Computed values

NbIrNiZn (space group I-4m2), Pt substituting for Ni, 1 in 8 by mBEEF (remark: doubtful: it includes the strain energy of another functional's geometry) => substitution energy -0.7 eV
Zn2Sr3Ba (space group P4mm), K at the Sr position (K_Sr) (13-fold site), 1 in every 12 substituted by r²SCAN+SOC => substitution energy 0.8 eV
Sn2Rh3Sc2 (space group R3m), Si at the Sn position (Si_Sn) (11-fold site), 1 in every 8 substituted by PBEsol => substitution energy 0.2 eV
Cu3SrO4 (space group Pm-3n), Ga at the Cu position (Ga_Cu), 1 in every 12 substituted by r2SCAN => substitution energy -1.7 eV
VTaHfSi6 (space group P2), Nb at the Ta position (Nb_Ta), 1 in every 4 substituted by PBEsol => substitution energy -0.2 eV
VPt3 (space group Pm-3m), Ir substituting for Pt, 1 in 24 by PBEsol => substitution energy 0.1 eV
Co4NiCu (space group R3), Rh substituting for Co (next to 6 Co, 3 Cu and 3 Ni), 1 in 16 by PBEsol => substitution energy 0.1 eV
AlIn5As6 (space group Pm), Sn at the In position (Sn_In) (site 5 of 5), 1 in every 10 substituted by HSE06 (remark: doubtful: it includes the strain energy of another functional's geometry) => substitution energy 1.3 eV
SnSrO3 (space group Imma), Hf at the Sr position (Hf_Sr), 1 in every 8 substituted by r²SCAN+rVV10+SOC => substitution energy 2.9 eV
Al3Pd2Sc3Si (space group P31m), Ag at the Pd position (Ag_Pd), 1 in every 12 substituted by PBEsol => substitution energy 1.4 eV
NaCl-type GaTe, Sn at the Ga position (Sn_Ga), 1 in every 27 substituted by optB86b-vdW (remark: doubtful: it includes the strain energy of another functional's geometry) => substitution energy 0.2 eV
RbKPtTe2 (space group Imm2), Na substituting for Rb, 1 in 8 by HSE06 => substitution energy 0.5 eV
RuAl2 (space group I4/mmm), Bi substituting for Al, 1 in 18 by r2SCAN (remark: doubtful: two programs disagree under PBEsol) => substitution energy 3.9 eV
Sn3GaAg4Sr2 (space group C222), Sb at the Sn position (Sb_Sn) (4-fold site), 1 in every 9 substituted by r2SCAN (remark: doubtful: it includes the strain energy of another functional's geometry) => substitution energy -0.3 eV
GeSi7 (space group Pmn21), Sn substituting for Ge, 1 in 4 by PBEsol => substitution energy 0.5 eV
Ga2InMg9 (space group P4/mmm), Si at the Ga position (Si_Ga), 1 in every 8 substituted by LDA (remark: doubtful: it includes the strain energy of another functional's geometry) => substitution energy 0.7 eV
AuI (space group Fddd), Cl at the I position (Cl_I), 1 in every 16 substituted by r²SCAN+rVV10 => substitution energy -0.2 eV
paratellurite (TeO2), Ir at the Te position (Ir_Te), 1 in every 8 substituted by r2SCAN => substitution energy 2.7 eV
WC-type NbN (space group P-6m2), Sb substituting for Nb, 1 in 18 by vdW-DF2 => substitution energy 5.7 eV
Mg4STe3 (space group Pmn2_1), Sb at the S position (Sb_S), 1 in every 4 substituted by MS1 (remark: doubtful: it includes the strain energy of another functional's geometry) => substitution energy 3.8 eV
Ca2Pd3AuSi4 (space group P-4m2), In substituting for Au, 1 in 4 by PBEsol => substitution energy 1.0 eV
CuBSe2 (space group Pna2_1), Te at the Se position (Te_Se) (site 1 of 2), 1 in every 16 substituted by HSE06 (remark: doubtful: it includes the strain energy of another functional's geometry) => substitution energy 0.8 eV
Mo4W3Ta (space group Pmmm), Re at the Mo position (Re_Mo) (next to 8 W), 1 in every 16 substituted by r²SCAN+SOC (remark: doubtful: it includes the strain energy of another functional's geometry) => substitution energy -0.1 eV
B2 InPd, Sc at the In position (Sc_In), 1 in every 16 substituted by r2SCAN => substitution energy -1.3 eV
MoTaN (space group P4/nmm), In at the Mo position (In_Mo), 1 in every 8 substituted by r²SCAN-L (remark: doubtful: it includes the strain energy of another functional's geometry) => substitution energy 2.4 eV
Al3Ga3N2P4 (space group Pm), Ge at the Ga position (Ge_Ga) (next to 3 N), 1 in every 6 substituted by HSE06 (remark: doubtful: it includes the strain energy of another functional's geometry) => substitution energy 1.9 eV
ZnAlSiN3 (space group P1), Pb substituting for Al, 1 in 6 by MACE-MPA-0 (machine-learned potential) => substitution energy 6.1 eV
Mo (space group Im-3m), substitutional Na impurity (Na_Mo), 1 in every 32 substituted by HSE06 (remark: doubtful) => substitution energy 3.7 eV
Al10Nb3Ti3 (space group Cmmm), Zr at the Nb position (Zr_Nb) (next to 12 Al), 1 in every 6 substituted by PET-OMAD-S (machine-learned potential) => substitution energy -0.6 eV
Ga2Cu2ScY (space group P-3m1), Ta at the Sc position (Ta_Sc), 1 in every 6 substituted by r²SCAN+SOC (remark: doubtful: it includes the strain energy of another functional's geometry) => substitution energy 1.5 eV
Mo2PtAl9 (space group R3), Zn substituting for Al (site 3 of 5), 1 in 36 by PET-MAD-S 1.6 (machine-learned potential) => substitution energy 0.5 eV
ZrNi2Ge2 (space group I4/mmm), Al at the Ge position (Al_Ge), 1 in every 10 substituted by PBEsol => substitution energy 0.3 eV